formula, space group, system, theory, result
BaScIrO6, P312, -, DFT-PBEsol, density of electronic states g(E) within roughly 0.2 eV on either side of the Fermi level 0.603 states/eV per atom; spin polarization near the Fermi level 75.36 %; Hill-averaged shear modulus GH 30.66 GPa; Young's modulus (Voigt–Reuss–Hill average) 82.05 GPa; elastic stiffness constant C11 156.8 GPa; elastic stiffness constant C12 86.93 GPa
CaPdPtGe2(1 0 0) surface, P4/nmm, 8.6 Å thick, DFT-r2SCAN, density of electronic states g(E) within roughly 0.2 eV on either side of the Fermi level 0.517 states/eV per atom
Pt2PdNi3(11-20) surface, P3m1, 4.0 Å thick, DFT-PBEsol, density of electronic states g(E) within roughly 0.2 eV on either side of the Fermi level 1.753 states/eV per atom; spin polarization near the Fermi level -69.74 %; max. atomic spin moment ms 0.964 μ_B
SrScSn, -, "slab model of the (100) surface, around 7 Å in thickness, indices relative to the ordered structure's axes, outermost Sc exchanged for Mn", DFT-r2SCAN, density of electronic states g(E) within roughly 0.2 eV on either side of the Fermi level 0.409 states/eV per atom; spin polarization near the Fermi level 20.59 %; max. atomic spin moment ms 4.127 μ_B